Computed values

trigonal CsLiPdF6 [P312] by WC (remark: doubtful: it includes the strain energy of another functional's geometry) → E_f -2.1 eV/atom
tetragonal Ti4CuZn [P4/mmm] by r²SCAN+SOC → E_f -0.2 eV/atom
monoclinic TiTaIr2 [Pm] by optB88-vdW → E_f -0.7 eV/atom
triclinic LuIn3O4F4 [P1] by r2SCAN → E_f -2.7 eV/atom
cubic Fr2KScI6 [Fm-3m] by r2SCAN → E_f -1.8 eV/atom
rhombohedral B3Al2P2Sb3 [R3m] by PET-MAD-S 1.6 (machine-learned potential) → E_f -0.1 eV/atom
half-Heusler ZrPtPb by PET-OMAD-S (machine-learned potential) → E_f -0.8 eV/atom
Na2NiZnO4 [P2/m] by r2SCAN → E_f -1.4 eV/atom